First-principles data

[r²SCAN] Ru4Pt2Ga7 [I4/mmm]: density = 11.75 g/cm³, energy relative to competing phases = 59 meV/atom, cohesive energy = 4.78 eV atom⁻¹, DOS at the Fermi level = 0.28 per eV per atom
[r²SCAN] K2Li2CuGaSe4 [Ibam], (103) surface: surface energy per unit area = 0.39 J/m2
[r²SCAN] Ac2Pd6Si [P-3m1]: formation enthalpy = -0.81 eV atom⁻¹
[HSE] Gd₅Sc₃O₁₂ [R3̄, rhombohedral]: calculated energy band gap = 5.49 eV
[r²SCAN] MnFeSi2 [P21], (102) surface: surface energy per unit area = 1.86 J/m2
[HSE] K₄ZnPdS₄ [Pccm, orthorhombic]: calculated smallest direct band-gap energy Eg,dir = 2.48 eV, calculated band gap including spin-orbit coupling = 2.29 eV
[r²SCAN] Co₅Pt₄(301) [P4/mmm, tetragonal]: ΔE_O* (r2SCAN) = -0.31 eV
[r²SCAN] Be₆TeS₅ [P3m1, trigonal]: B0 = 87 GPa
[r²SCAN] AgNi₂AlO₆ [C2/m, monoclinic]: B0 = 93 GPa
[r²SCAN] Hf₃CN [R3m, rhombohedral]: shear modulus G = 108 GPa, tensile modulus = 273 GPa
[r²SCAN] In₃GeO₆(130) [Cmc2₁, orthorhombic]: E_vac − EF = 5.51 eV
[r²SCAN] LaAgTa₂O₇ [Imma, orthorhombic]: formation enthalpy = -2.92 eV atom⁻¹
[r2SCAN+rVV10] Ca₄Mg₅Rh₂O₄ [I4/mmm, tetragonal]: formation enthalpy = -1.81 eV atom⁻¹
[r²SCAN] Rh₄SnBi(120) [Pmn2₁, orthorhombic] (remark: on (120), C next to Rh, O to Bi and Rh): dissociative chemisorption energy of CO₂ with fragments on neighbouring sites at the r²SCAN level = -0.08 eV
[r²SCAN] VW [Imma, orthorhombic]: total magnetic moment per atom = 0.00 μ_B/atom
[r2SCAN+rVV10] MgIn₄Te₄ [R3̄m, rhombohedral]: average volume per atom = 32.2 Å3/atom
[r²SCAN] Nb6C3N2 [C2/m]: total magnetic moment per atom = 0.00 μ_B/atom
[r2SCAN+rVV10, against HSE06's band edges] ScGaTe3 [Cmc21], interstitial H: donor ionization energy = 0.41 eV, EA − EV = 0.50 eV, depth ΔE of the deepest defect level from the closer of Ec and Ev = 0.41 eV, H⁺ interstitial formation energy at the valence band edge = 1.08 eV
[r²SCAN] RhPt₃Sb₄ [P3̄m1, trigonal]: average volume per atom = 20.4 Å3/atom
[r²SCAN] SrZr₂CN₂ [P3̄m1, trigonal]: average volume per atom = 14.1 Å3/atom
[GGA-PBEsol] BaBiO₃ (barium bismuthate) [Pnma, orthorhombic]: total magnetic moment per atom = 0.00 μ_B/atom
[r2SCAN+rVV10] CsLi₃MgTe₃ [Cmme, orthorhombic]: average volume per atom = 29.5 Å3/atom
[r²SCAN] Sc₂Rh₃Ga₉(111) [C2/c, monoclinic]: surface energy per unit area = 1.55 J/m2
[the study of doping limits (r2SCAN+rVV10, against HSE06's band edges)] SrCaSb [I4/mmm, tetragonal]: n-type pinning energy below the CBM = -0.58 eV, p-type dopability limit above the valence band edge = -0.87 eV